DFT results

1. Cd1 Mg1 Te4 Zn2 [Pm]: PBE+D3 conduction-band effective mass 0.10 m_e
2. anatase-type SnO2, under uniaxial strain of -3% in the [110] direction, other dimensions fixed: PBE calculated smallest valence-to-conduction band gap at the same k-point 2.110 eV; vs observed: unstrained SnO2 (rutile, P42/mnm): band gap = 3.62 eV (298 K)
3. O8 Ta1 W3 [P2/m]: PBE lowest ω_opt(Γ) (< 0 if imaginary) 90.62 cm⁻¹
4. Co1 Mn1 Ni4 Pt2 [Pmm2]: PBE heat of formation -0.13 eV atom⁻¹
5. Ga1 In4 N6 Sc1 [P3m1], +1.5% isotropic strain within the (0001) plane: LDA lattice strain perpendicular to the (0001) planes -1.454 %
6. Sr2HfZrO6 [Pmm2], on the lattice of Sr2HfTiO6: PBEsol calculated smallest valence-to-conduction band gap at the same k-point 3.831 eV
7. CdPtCl6 [R-3]: PBEsol heat of formation -0.71 eV atom⁻¹
8. MgZnCu [Imma], +1.2% uniaxial strain along [100]: PBE (remark: doubtful) strain energy 0.987 meV/atom
9. MgZn2O3 [C2/m], -0.8% uniaxial strain along [100]: PBEsol average volume per atom 9.6 Å^3/atom
10. ordered Sn0.25Si0.75O2 [Immm]: PBEsol (remark: without LO-TO splitting) ω_max(Γ) 912 cm⁻¹
11. Ba1 Ca1 O6 Ti2 [Cmcm]: revPBE (remark: doubtful) harmonic mean of the directional hole effective masses 1.383 m_e
12. ordered Bi2Se0.75Te0.25 [P3m1]: PBE+D3(BJ) heat of formation -0.15 eV atom⁻¹